Computed values

r²SCAN predicts that BiSc2Se (R-3m) has a G of 45 GPa and an elastic modulus (E) of 111 GPa. r²SCAN predicts that ScSi3 (Cmcm) has a G of 73 GPa and an elastic modulus (E) of 175 GPa. r²SCAN predicts that Ca16O32Si7Ti (P1) has a G of 53 GPa and an elastic modulus (E) of 137 GPa. r²SCAN gives As2C2TiV3 (P3m1) a G of 135 GPa and an elastic modulus (E) of 333 GPa. r2SCAN+rVV10 gives Ba2Zr6BCl17 (I4/m) a G of 18 GPa and an elastic modulus (E) of 43 GPa. r2SCAN+U predicts that orthorhombic Y2W3O12 (Pbcn) has a G of 17 GPa and an elastic modulus (E) of 44 GPa. r2SCAN+rVV10 predicts that vacancy-ordered double perovskite Rb2PdBr6 (Fm-3m) has a G of 10 GPa and an elastic modulus (E) of 25 GPa. r²SCAN predicts that Cu3O6Pb (Cmmm) has a G of 59 GPa and an elastic modulus (E) of 160 GPa. r2SCAN+rVV10 predicts that BaSrSb3 (Pnna) has a G of 18 GPa and an elastic modulus (E) of 46 GPa. r²SCAN gives Y2Ge2O7 (P41212) a G of 61 GPa and an elastic modulus (E) of 161 GPa. r2SCAN+U+rVV10 predicts that Ni9O10 (P-1) has a G of 100 GPa and an elastic modulus (E) of 256 GPa. r²SCAN gives zinc blende FLi a G of 22 GPa and an elastic modulus (E) of 58 GPa. When FLi (Fm-3m) is measured, the shear modulus is 49 GPa and the Young's modulus is 113 GPa (polycrystal, 298 K).